DFT results

MnClF [Pmmn] | r2SCAN+rVV10 | net moment: 0.00 μB/atom
Sr₃GeO₅ [P4/ncc] | DFT (r2SCAN) | net moment: 0.00 μB/atom